Simulation summary

Mg2SeS (space group P-4m2, No. 115); G0W0 with spin-orbit coupling; computed energy gap 4.81 eV
sodalite-type Ca4Al6O13; HSE; total magnetic moment per atom 0.00 μB per atom
Mg4VO5 (magnesium vanadium oxide) (space group I4/m, No. 87), (001) facet; r2SCAN+U; H2O adsorption energy at a metal or metalloid cation site -0.68 eV; CO adsorption energy at a metal or metalloid cation site -1.26 eV; cation-site adsorption energy of CO relative to that of H2O -0.58 eV
YAuTe2 (yttrium gold telluride) (space group Cm, No. 8), (010) facet; r²SCAN; valence band maximum below the vacuum level 4.89 eV
Sc2NiIr5B2 (scandium nickel iridium boride) (space group P4/mbm, No. 127), (310) facet, spin polarization neglected; r²SCAN; surface formation energy 2.53 J m⁻²
BaSn3O4 (barium tin oxide) (space group P-62c, No. 190); G0W0@r2SCAN, before the exciton; computed G0W0 band gap without excitonic effects 3.11 eV
Ca5Sn2As6 (space group Pbam); derived from HSE06, and from the study of doping limits (r2SCAN+rVV10, against HSE06's band edges); separation of the n-type and p-type Fermi-level pinning energies 1.64 eV
BaPd3Zn2 (space group P6/mmm); r²SCAN; formation energy per atom -0.66 eV/atom
Nb3B2 (space group P4/mbm); r²SCAN; formation energy per atom -0.72 eV/atom
Ca2Rh3Ge5 (calcium rhodium germanide) (space group Ibam, No. 72); r²SCAN; cell volume per atom 17.9 Å³/atom
RbCuZrTe3 (rubidium copper zirconium telluride) (space group Cmcm, No. 63); HSE; computed minimum direct band gap 0.19 eV
Zr3N (zirconium nitride) (space group P6_322, No. 182), (20-21) facet; r²SCAN; surface formation energy 2.08 J m⁻²
CdZnSi2As4 (space group I-4, No. 82), substitutional Na impurity at the Zn site (Na_Zn); the study of a defect (r2SCAN, against HSE06's band edges); formation energy of the defect with the Fermi level at mid-gap, under growth conditions that favour it 0.66 eV; mid-gap defect formation energy minimised over sites and allowed chemical potentials 0.66 eV
CaRhSn2 (space group Cmcm), (041) surface; r²SCAN; surface formation energy 0.82 J m⁻²
Pb3O4 (lead oxide) (space group Pbam, No. 55); r²SCAN; formation energy per atom -1.13 eV/atom; vs measured: Pb3O4 (P42/mbc): formation enthalpy -718.4 kJ/mol (298.15 K)
Lu7Y8WO20(O2)6 (space group P1); HSE; computed energy gap 1.89 eV
Cu12(CO4)(PO4)3 (space group P3m1, No. 156); r²SCAN; cell volume per atom 11.1 Å³/atom
Y7Cu2Te2 (yttrium copper telluride) (space group Imm2, No. 44); r²SCAN; bulk modulus 60 GPa
BiRuSb14Te24 (space group Cm, No. 8); r2SCAN+rVV10; density ρ 6.55 g cm⁻³; formation energy with respect to competing phases 30 meV/atom; cohesive energy (E_coh) 2.84 eV/atom; DOS at the Fermi level 0.23 per eV per atom
ZrTaC2 (space group R-3m); r²SCAN; bulk modulus 284 GPa
CaNi2Ge2 (calcium nickel germanide) (space group I4/mmm, No. 139); r²SCAN; cell volume per atom 16.3 Å³/atom
Nb6Ni6Zn intermetallic (space group R-3m, No. 166), (0001) facet; r²SCAN; surface formation energy 2.09 J m⁻²
Ni2SbTe2 (space group P6_3/mmc, No. 194); rVV10; density ρ 7.42 g cm⁻³; formation energy with respect to competing phases -23 meV/atom; DOS at the Fermi level 0.56 per eV per atom
Bi3ScSi6O18 (space group P3, No. 143); r2SCANh; cell volume per atom 13.3 Å³/atom
TmNi2Si2 (space group I4/mmm); r²SCAN; elastic shear modulus 77 GPa; Young's modulus 198 GPa
LaWN3 (space group R3c); r²SCAN; formation energy per atom -1.22 eV/atom
BaPd3Cu2 (space group P6/mmm); r²SCAN; density ρ 8.91 g cm⁻³; formation energy with respect to competing phases -3 meV/atom; cohesive energy (E_coh) 4.07 eV/atom; DOS at the Fermi level 0.31 per eV per atom
Be35MoO36 (beryllium molybdenum oxide) (space group P3m1, No. 156); r2SCAN0; computed energy gap 3.81 eV
Zr2Ga intermetallic (space group I4/mcm, No. 140); r²SCAN; elastic shear modulus 60 GPa; Young's modulus 152 GPa
Cs8K8Pb15RuCl48 (space group P-1, No. 2); r2SCAN+rVV10; formation energy per atom -1.76 eV/atom
Ba3SbBO3 (space group P6_3/mmc, No. 194); the study of doping limits (r2SCAN, against HSE06's band edges); n-type pinning energy below the CBM -0.25 eV
La4ON2 (space group R-3m, No. 166); r2SCAN+rVV10; formation energy per atom -1.83 eV/atom